Calculated properties

Nb single atom on pristine GaSe monolayer, free-standing by rev-vdW-DF2 on r2SCAN+rVV10 geometries (remark: the same calculation in r2SCAN+rVV10 missed its lab check) → binding energy (at its deepest site, against the free atom, positive if bound) 4.34 eV
one Ga atom on free-standing monolayer h-BN with a six-atom hole (one ring) whose 6 rim atoms each carry one H by rev-vdW-DF2 on r2SCAN+rVV10 geometries (remark: the same calculation in r2SCAN+rVV10 missed its lab check) → binding energy (at its deepest site, against the free atom, positive if bound) 0.58 eV, energy relative to the free atom (at the transition state for passing through) 0.46 eV, energy relative to an adatom on the pristine sheet (at its deepest site) -0.27 eV, energy relative to an adatom on the pristine sheet (at the transition state for passing through) 0.77 eV